Calculated properties

1. Mg3CdTe4 (P-43m), point defect Cr_Mg, alloy with an ordered atomic arrangement: DFT-HSE06 (remark: this method missed its lab check on levels) FWHM at 300 K of the luminescence from hole capture by a centre of charge -1 0.25 eV
2. amorphous In-Ga oxide (In:Ga = 3:1), In atom (bonded to 5 O; 2.57 Å from the defect) at an O vacancy (charge +2; the missing O was bonded to 3 In; nearest metals In at 2.5 Å, In at 2.6 Å, In at 2.9 Å, Ga at 3.1 Å and In at 3.2 Å): DFT-r2SCAN (remark: such values missed their lab check, which had only other elements; a learned potential made the glass; includes a lasting rearrangement of the glass) ¹¹⁵In C_Q 117 MHz, η (EFG) 0.64